DFT results

crystal  system  functional  remark  result
a-In–Ga–Zn–O with cation ratio In:Ga:Zn = 2:1:1  O atom (bonded to 2 In and 2 Zn; to 1 In and 3 Zn without the defect; 3.58 Å from the defect) at interstitial H (charge -1; as a hydroxyl; nearest metals Ga at 2.4 Å, In at 2.7 Å, In at 2.9 Å, Zn at 2.9 Å and In at 3.1 Å)  LAK on r2SCAN geometries  such values missed their lab check; a learned potential made the glass; the structure isn't a minimum in HSE06; it may ionize in a larger cell; metals trap two of the electrons, and in HSE06 such forms are almost never as stable as charge +1; includes a lasting rearrangement of the glass  ¹⁷O quadrupole coupling C_Q (eQV_zz/h) 3.81 MHz
amorphous SiOCN with 11% H and one added Al atom  Fermi level at mid-gap  r2SCAN+rVV10 on r2SCAN geometries  not checked against measurements; the glass is a bond-switching model  energetically favoured charge state 1 e